First-principles data

## bare TiN(100) vs. a-SiO2, σ(OH) = 4.1 nm⁻², initial uptake of bis(tert-butylimido)bis(dimethylamido)molybdenum after the inhibitor butanal (100 Pa; a full layer wherever it stays), precursor partial pressure 10 Pa
transition-state theory on r2SCAN+rVV10 (no better than guessing on published processes) results
remark: this method missed its lab check on sticking probabilities; first steps on ideal surfaces, not a film's selectivity; one patch of a glass that a learned potential made; the slab has a lower form; this approach missed its lab check on selectivity; uptake on SiO2 may be too high; uptake on TiN(100) is rough
log₁₀ of the uptake selectivity ratio, TiN(100) over SiO2, at 150 °C: -57.0
log₁₀ of the uptake selectivity ratio, TiN(100) over SiO2, at 250 °C: -48.3
log₁₀ of the uptake selectivity ratio, TiN(100) over SiO2, at 350 °C: -42.3